Simulation summary

crystal & symmetry & system & method & remark & volume per atom [Å3/atom] \\
\hline
ordered GaP0.2As0.8 & I-4m2, No. 119 & -1.6% biaxial strain parallel to (001) & r2SCAN & - & 22 \\
MnPtCu2 & I4/mmm & +3% uniaxial strain along [110] & PBEsol & - & 13 \\
B7N4As3 & I-4m2 & - & PBEsol & - & 9 \\
LaCoNiGa5 & Imm2, No. 44 & - & r2SCAN & - & 17 \\
Ca2FeO3 & P-3m1 & - & HSE06 & - & 12 \\
Ba2EuCaMg2 & I4/mmm, No. 139 & - & PBEsol & not the ground state & 39 \\
Sr4ZrPb3O12 & P-1 & - & r2SCAN & - & 14 \\
GaBNSb & P3m1, No. 156 & +2.4% biaxial strain parallel to (0001) & LDA & - & 15 \\
Sn4Ge7Si & P3m1, No. 156 & -2% biaxial strain parallel to (0001) & GFN1-xTB (tight binding) & - & 26 \\
Fe2Ni2Al & R-3m & - & r2SCAN+rVV10 & - & 12 \\
CaAg4Sb2 & R-3m, No. 166 & - & PBEsol & - & 21 \\
LaSnSbSe6 & P312, No. 149 & - & HSE06 & - & 29 \\
InCuAsO4 & I-4 & - & PBEsol & - & 14 \\
CaHgI2 & R-3m, No. 166 & +3% biaxial strain parallel to (11-20) & rev-vdW-DF2 & - & 44 \\
PtSnTe3S & P3m1, No. 156 & -1% axial strain in the [11-20] direction & r2SCAN+D3(BJ) & - & 26 \\
ordered PbSe0.5Te0.5 & P4/nmm, No. 129 & +0.8% biaxial strain parallel to (001) & PBEsol & - & 31 \\
Hg3PbS4 & P-43m & - & HSE06 & - & 28 \\
Nb6C3N & R3, No. 146 & - & r2SCAN & - & 13 \\
TiV2C2 & Immm & - & vdW-DF3-opt2 & - & 11 \\
ZnGa2Se4 & P-42m & - & MACE-MPA-0 (machine-learned potential) & - & 25 \\
SrPtAl3 & I4mm, No. 107 & - & vdW-DF3-opt1 & - & 21 \\
Pb3Sn2SeTe4 & I4mm & +2.4% uniaxial strain along [100] & PET-OMAD-S (machine-learned potential) & - & 32 \\
Y2PtAl & Amm2, No. 38 & - & BEEF-vdW & - & 24 \\
ordered RhCd0.5Hg1.5 & Cmmm, No. 65 & -1.5% axial strain in the [010] direction & HISS+SOC & - & 18 \\